Q: What does HSE06 give for an O vacancy near the interface of orthorhombic Hf0.5Zr0.5O2(100) on amorphous Al2O3 (0.1 Å into the orthorhombic Hf0.5Zr0.5O2 from interface 2, total charge +1, reaction: H in the O vacancy → the vacancy + H on a nearby anion) (remark: one path at one site in one model; the reactants have a lower arrangement; the products have a lower arrangement; not checked against measurements)?
A: The reaction energy ΔEr (EFS − EIS) is 2.49 eV.

Task: estimate the HSE06 result for a regular Si-Si bond near the interface of SiO2 on Si0.75Ge0.25(001) strained to Si (1.5 Å into the Si0.75Ge0.25 from interface 1, total charge 0, reaction: Si-Si + HF → Si-F + H-Si) (remark: one path at one site in one model; not checked against measurements).
Answer: reaction energy ΔEr (EFS − EIS) -1.64 eV

Task: estimate the r²SCAN result for germanium dangling bond with two Ge neighbors and one O neighbor, near the interface between Ge(001) and HfO2 (0.4 Å into the Ge from interface 2, the lower (001) face of Ge against HfO2, total charge 0, reaction: Ge-H + H′2 → Ge-H′ + HH′) (remark: one path at one site in one model; an end point may not be fully relaxed; the path dips below its start; not checked against measurements).
Answer: reaction energy ΔEr (EFS − EIS) 0.00 eV

Task: estimate the HISS result for near-interfacial V_O in a stack of nitrided SiO2 on the polar basal planes of 4H-SiC (2.3 Å into the amorphous SiO2 from interface 1, the Si face, (0001), of 4H-SiC against nitrided SiO2, total charge +1, reaction: Si-H-Si → Si-Si + H on a nearby anion) (remark: one path at one site in one model; the products have a lower arrangement; not checked against measurements).
Answer: reaction energy ΔEr (EFS − EIS) 1.52 eV

Q: What does r²SCAN give for a Si dangling bond (backed by three Si) near the interface of HfO2 on Si(001) (0.7 Å into the Si from interface 2, the lower (001) face of Si against HfO2, total charge 0, reaction: Si• + HF → Si-F + H) (remark: one path at one site in one model; the released atom ends up bonded, not free; the reactants have a lower arrangement; a carrier stays in the bands, so the reacting atoms have another charge; not checked against measurements)?
A: The reaction energy ΔEr (EFS − EIS) is -0.83 eV.

Q: What does RPBE give for a near-interface Ge dangling bond with three Ge back-bonds at SiO2/Ge(001) (0.7 Å into the Ge from interface 1, total charge 0, reaction: Ge• + HCl → Ge-Cl + H) (remark: one path at one site in one model; the released atom ends up bonded, not free; an end point may not be fully relaxed; the reactants have a lower arrangement; not checked against measurements)?
A: The reaction energy ΔEr (EFS − EIS) is -0.47 eV.

Q: What does HSE06 give for an N dangling bond (backed by three Ga) near the interface of HfO2 on GaN(0001) (1.2 Å into the GaN from interface 2, the N face, (000-1), of GaN against HfO2, total charge +1, reaction: among the atoms of N-H + H on an anion, a step that breaks N-H and O-H and forms N-H and O-H) (remark: one path at one site in one model; not checked against measurements)?
A: The reaction energy ΔEr (EFS − EIS) is 0.00 eV.

Task: estimate the HSE06 result for threefold-coordinated Si with back bonds to one Ge, one O and one Si near the interface of HfO2/SiO2 on Si-strained Si0.5Ge0.5(001) (0.4 Å into the Si0.5Ge0.5 from interface 4, the lower (001) face of Si0.5Ge0.5 against SiO2, total charge 0, reaction: Si-H + H2O → Si-OH + H2) (remark: one path at one site in one model; the molecule starts bonded to another atom; the products have a lower arrangement; not checked against measurements).
Answer: reaction energy ΔEr (EFS − EIS) 0.98 eV

Q: What does HISS give for a near-interface Si dangling bond with three Si back-bonds at Al2O3/Si(001) (0.5 Å into the Si from interface 2, the lower (001) face of Si against Al2O3, total charge 0, reaction: Si-F + H2O → Si-OH + HF) (remark: one path at one site in one model; an end point may not be fully relaxed; the path dips below its end; not checked against measurements)?
A: The reaction energy ΔEr (EFS − EIS) is 0.47 eV.

Q: What does HSE06 give for a Si₂Ge≡Ge• centre near the SiO2/relaxed Si0.25Ge0.75(001) interface (1.4 Å into the Si0.25Ge0.75 from interface 1, total charge 0, reaction: Ge-H → bare Ge + H in a nearby bond) (remark: one path at one site in one model; this method missed its lab check)?
A: The reaction energy ΔEr (EFS − EIS) is 1.58 eV.

Task: estimate the RPBE result for oxygen vacancy near the interface of silicon (001) with SiO2 (0.0 Å into the Si from interface 1, total charge 0, reaction: Si-Si + NH3 → Si-NH2 + H-Si) (remark: one path at one site in one model; the bonds that change differ from those named; may include a change elsewhere in the stack; not checked against measurements).
Answer: reaction energy ΔEr (EFS − EIS) 0.77 eV

Q: What does LC-ωPBE give for a near-interface Ge dangling bond with three Ge back-bonds at GeO2/Ge(001) (1.5 Å into the Ge from interface 2, total charge 0, reaction: Ge• + HCl → Ge-Cl + H) (remark: one path at one site in one model; the released atom ends up bonded, not free; an end point may not be fully relaxed; the path dips below its start; the reactants have a lower arrangement; not checked against measurements)?
A: The reaction energy ΔEr (EFS − EIS) is 0.08 eV.

Task: estimate the RPBE result for a Ga dangling bond (backed by three N) near the interface of SiO2 on the polar faces of GaN (0.7 Å into the GaN from interface 1, the Ga face, (0001), of GaN against SiO2, total charge 0, reaction: among the atoms of Ga-H + HF, a step that breaks Ga-H and F-H and forms Ga-F, Ga-H and H-H) (remark: one path at one site in one model; an end point may not be fully relaxed; the path dips below its start; the path dips below its end; not checked against measurements).
Answer: reaction energy ΔEr (EFS − EIS) 0.16 eV

Task: estimate the r2SCAN+rVV10 result for an intact Hf–O bond close to the interface between amorphous HfO2 and the amorphous SiO2 beneath it (model 2) (0.9 Å into the amorphous HfO2 from interface 1, total charge 0, reaction: among the atoms of Hf-O + H2, a step that breaks Hf-O and H-H and forms Hf-O, Hf-H, Hf-O and O-H) (remark: one path at one site in one model; may include a change elsewhere in the stack; the end differs between HSE06 and r2SCAN; not checked against measurements).
Answer: reaction energy ΔEr (EFS − EIS) 0.44 eV

Task: estimate the RPBE result for a dangling bond on a Ga atom back-bonded to two Sb and one O, near the interface between Al2O3 and GaSb(001) terminated by Ga (0.2 Å into the GaSb from interface 1, the upper cation-terminated (001) face of GaSb against Al2O3, total charge 0, reaction: Ga• + HF → Ga-F + H) (remark: one path at one site in one model; the released atom ends up bonded, not free; an end point may not be fully relaxed; the path dips below its start; the path dips below its end; the reactants have a lower arrangement; the products have a lower arrangement; not checked against measurements).
Answer: reaction energy ΔEr (EFS − EIS) 0.21 eV

Q: What does HISS give for the oxygen monovacancy in the near-interface region of HfO2/SiO2 on (001) Si0.75Ge0.25 under Si-matched in-plane strain (2.6 Å into the amorphous SiO2 from interface 1, the upper (001) face of Si0.75Ge0.25 against SiO2, total charge 0, reaction: among the atoms of Si-Si + a free H atom, a step that breaks Si-H and forms Si-Si and Si-H) (remark: one path at one site in one model; the start was held apart, and is no minimum; not checked against measurements)?
A: The reaction energy ΔEr (EFS − EIS) is -2.43 eV.

Q: What does HISS give for a near-interface Ge dangling bond with three Ge back-bonds at Al2O3/Ge(001) (0.7 Å into the Ge from interface 1, the upper (001) face of Ge against Al2O3, total charge 0, reaction: Ge-H + H2O → Ge-OH + H2) (remark: one path at one site in one model; an end point may not be fully relaxed; the path dips below its start; not checked against measurements)?
A: The reaction energy ΔEr (EFS − EIS) is 0.23 eV.